DFT results

Compound; System; Functional; Remark; Infrared intensity (per cell, field normal to the surface) [km/mol]
low-cristobalite SiO2(101) (single-silanol coverage: 4.9 nm⁻²); "band of the antisymmetric Si-Cl stretch of Cl bonded to Si (mixed with the skeletal bend at Si bonded to three Cl and O; 2 modes per cell) at the reacting site after the step Hf-O-H* + SiCl4 → Hf-O-SiCl3* + HCl (earlier: HfCl4 binds at O-H and loses Cl as HCl, then H2O replaces the grafted group's Cl with OH, releasing HCl (three times)), 1.6 nm² supercell"; rev-vdW-DF2; "not checked against measurements; the product may have lower forms"; 110